Simulation summary

Q: What does PBEsol give for Cd substituting for Cu in LuCu2O4 in I41/a (1 in 8)?
A: The density of states within about 0.4 eV of the Fermi level is 0.344 states/eV per atom, the spin polarisation near the Fermi level is 21.62 %, the net spin moment of the cell is 2.553 μB and the largest spin moment on one atom is 0.344 μB.

Task: estimate the r2SCAN-L result for a neutral Te vacancy defect (VTe) (site 7 of 8) in Ge2BiSb3Te8 in Cm, monoclinic (42-atom cell, from the pure elements) (remark: doubtful: it includes the strain energy of another functional's geometry).
Answer: formation energy 1.25 eV

Q: What does r2SCAN+SOC give for a neutral In antisite on the Sr site (InSr) in Sr2Mg5In3 in P-4m2, tetragonal (30-atom cell, from the pure elements) (remark: doubtful: it includes the strain energy of another functional's geometry)?
A: The formation energy is 1.48 eV.

Task: estimate the r2SCAN result for Cs substituting for Rb in RbNaMg2P2 in P4mm (1 in 8).
Answer: substitution energy 0.10 eV

Q: What does r2SCAN+SOC give for the (001) surface of TaPt in Pmma (5.0 Å film)?
A: The surface energy is 2.42 J/m².

Q: What does SCAN+rVV10 give for a Se-on-O substitution (SeO) (site 1 of 2) in CrO2F2 in P2_1/c, monoclinic (1 in 16) (remark: doubtful: it includes the strain energy of another functional's geometry)?
A: The substitution energy is 2.28 eV.

Task: estimate the r2SCAN+SOC result for the (100) surface of TaMo in P4/nmm (8.0 Å film).
Answer: density of states within about 0.2 eV of the Fermi level 0.895 states/eV per atom

Q: What does r2SCAN give for Al3BAs3P in Cm, monoclinic?
A: The longitudinal speed of sound in a polycrystal is 6.712 km/s, the transverse speed of sound in a polycrystal is 3.932 km/s and the elastic Debye temperature is 479.6 K.